Ti substituting for Sc at the coincidence interface of Al3Sc(111) with N-terminated TiN(111), one solute atom per 0.87 nm², matched at 1:4 surface cells, rotated by 0°, TiN strained by -3.4% and -3.4%
functional: r²SCAN
remark: not checked against measurements; an idealized interface, with no sites tried inside the TiN; the conductor would break within itself first
ΔE_seg (substitutional site in bulk Al₃Sc → TiN fracture surface, < 0 if bound): -2.10 eV